First-principles data

tetragonal Hf2Ti2BiSb (100) (I4mm), 7.9 Å thick film by r2SCAN+SOC => mean density of states in a window of roughly ±0.2 eV centred on EF 1.125 states/eV per atom
monoclinic BaRuCoO5 (110) (C2/c), 10.4 Å thick film by PBEsol (remark: doubtful) => mean density of states in a window of roughly ±0.2 eV centred on EF 0.663 states/eV per atom, spin polarization ratio near the Fermi energy -21.15 %, maximum site-projected spin moment 2.200 Bohr magnetons
tetragonal Zr5AgIn4 (P4/mmm) by optB88-vdW => mean density of states in a window of roughly ±0.2 eV centred on EF 0.664 states/eV per atom
tetragonal MnFeAl4 (P4/mmm) by PBEsol+SOC => mean density of states in a window of roughly ±0.2 eV centred on EF 0.387 states/eV per atom, maximum site-projected spin moment 1.073 Bohr magnetons, maximum absolute local orbital moment 0.032 Bohr magnetons
monoclinic PtTe5 (P2/m) by r2SCAN+SOC => mean density of states in a window of roughly ±0.2 eV centred on EF 0.220 states/eV per atom
Ag4CuAl3 (P2/m), (110) surface, 4.9 Å film by r²SCAN => mean density of states in a window of roughly ±0.2 eV centred on EF 0.321 states/eV per atom
cubic ScHfIrPd (F-43m) by r2SCAN+SOC => mean density of states in a window of roughly ±0.2 eV centred on EF 0.564 states/eV per atom, mean Fermi velocity ⟨vF⟩ 4.769 10⁵ m/s
tetragonal YPd3Au4 (100) (I4/mmm), 10.2 Å thick film by r²SCAN => mean density of states in a window of roughly ±0.2 eV centred on EF 0.402 states/eV per atom
WAl, (001) film, about 11 Å thick, with Ga for the outermost Al by LDA (remark: doubtful) => mean density of states in a window of roughly ±0.2 eV centred on EF 0.548 states/eV per atom
delta-Al3Ni2 by r2SCAN+rVV10 => mean density of states in a window of roughly ±0.2 eV centred on EF 0.235 states/eV per atom
tetragonal CeScSb (I4/mmm) by HSE06 => mean density of states in a window of roughly ±0.2 eV centred on EF 0.905 states/eV per atom, spin polarization ratio near the Fermi energy 48.30 %, maximum site-projected spin moment 1.041 Bohr magnetons
SrZrPd2 (P4/mmm), (110) surface, 7.2 Å film by r2SCAN+SOC (remark: doubtful) => mean density of states in a window of roughly ±0.2 eV centred on EF 0.641 states/eV per atom